Simulation summary

AlVC2 (P6_3mc), H(i)^0, 32 atoms per supercell / HSEsol (remark: doubtful) / computed widest gap near the Fermi level: 0.736 eV / net spin moment of the cell: 1 μB
carbon, B(C) in a sheet, doped with 3.12% boron / DFT (LDA) (remark: doubtful: the k-mesh, or the interpolation on it, may be too coarse) / net spin moment of the cell: 0.479 μB / largest spin moment on one atom: 0.012 μB